Compound	Symmetry	Case	Functional	Remark	Result
V2O5	Cc	neutral O vacancy (site 4 of 5), 28-atom cell	LC-ωPBE	-	calculated highest occupied to lowest unoccupied eigenvalue gap 6.500 eV; total magnetic moment per cell 2 μB; maximum local spin moment 0.735 μB
Fr3IrF6	Fm-3m	-	HSE06	-	calculated energy gap 3.8 eV
SrHF	P4/nmm	-	B3LYP	-	calculated largest energy gap near the Fermi level 4.525 eV; calculated highest occupied to lowest unoccupied eigenvalue gap 4.525 eV
Hf4VC5	I4/mmm	(0 0 1) surface plane, 11.2 Å slab	vdW-DF3-opt2	-	workfunction 4.2 eV
InGeTe3	P21/m	(0 1 0) surface plane, 8.5 Å slab	r2SCAN	-	average nearest-neighbor distance 2.716 Å; slab thickness d between the centres of the outermost atoms 7.186 Å; minimum nearest-neighbour distance 2.628 Å
TaMo2B2	P4/mbm	-	rev-vdW-DF2	doubtful: it includes the strain energy of another functional's geometry	formation energy -0.5 eV/atom
Co4Ga3Al	P4/mmm	(1 1 0) surface plane, 4.0 Å slab	HSE06	-	net magnetization 0.8 μB per atom
BaSrMgGa2As4	Cm	-	OFR2	doubtful: it includes the strain energy of another functional's geometry	mixing energy relative to Sr2MgGa2As4 and Ba2MgGa2As4 in the C2/m structure 3.537 meV/atom
SrCu2O3	Cmmm	cobalt substituting for copper (Co_Cu), dopant: Co, 25%	LDA	-	density of states within about 0.4 eV of the Fermi energy 0.608 states/eV per atom; spin polarization P close to the Fermi level -52.10 %; total magnetic moment per cell 1.945 μB; maximum local spin moment 1.439 μB
ScTi2Zn6	P6/mmm	(10-10) surface, 19.1 Å film	r2SCAN+rVV10	-	calculated energy gap 0.0 eV
NaGaGeS4	I-4	Al substituting for Ge, 1 in 4	r2SCAN	-	total magnetic moment per cell 0.974 μB; maximum local spin moment 0.114 μB
BaLu2NiO5	Immm	-	v2-sregTM	-	maximum local spin moment 1.603 μB
MgTi2O4	I41/amd	Cd substituting for Ti, 1 in 8	PBEsol	doubtful	substitutional energy 3.9 eV
Sr2Pd3AlSi4	C222	silver substituting for palladium (Ag_Pd) (5-fold site), substitution level 1/9	PBEsol	-	substitutional energy 1.5 eV
NaRhF6	Fm-3m	(0 0 1) surface plane, 12.5 Å slab	r2SCAN	-	surface energy γ 0.0 J m-2
Fe4AsPO11	P1	-	TM	not the ground state	maximum local spin moment 4.066 μB
Ta2NbW5	I4/mmm	(100) surface, 9.0 Å film	PBEsol	-	surface energy γ 3.2 J m-2
La2GaN3	C2/c	(0 0 1) surface plane, 11.9 Å slab	HISS	doubtful: it includes the strain energy of another functional's geometry	surface energy γ 1.4 J m-2
Ta2AlC MAX phase	P63/mmc	Hf substituting for Ta, 1 in 16	HSE06	-	density of states within about 0.4 eV of the Fermi energy 0.246 states/eV per atom
TiNi2Si2	I4/mmm	neutral titanium antisite on the silicon site (Ti_Si), supercell size: 25 atoms, reference: pure elements	BEEF-vdW	doubtful: it includes the strain energy of another functional's geometry	E_f 2.4 eV
NbMo2Se4Te2	-	neutral tellurium antisite on the selenium site (Te_Se) (next to 2 Mo and 1 Nb) in a sheet, 27 atoms/cell	r2SCAN	-	density of states within about 0.4 eV of the Fermi energy 0.482 states/eV per atom
Fe3Al2Ge	P63/mmc	-	HSEsol	-	net magnetization 1.1 μB per atom
Co2AlGe2	-	slab cut parallel to the (0001) plane, approximately 9 Å thick, indexed in the ordered unit cell, with Ga on the outermost Ge sites	rVV10	-	density of states within about 0.2 eV of the Fermi energy 0.732 states/eV per atom
TiRh2Sn	I4/mmm	(100) surface, 8.2 Å film	r2SCAN	-	density of states within about 0.2 eV of the Fermi energy 0.767 states/eV per atom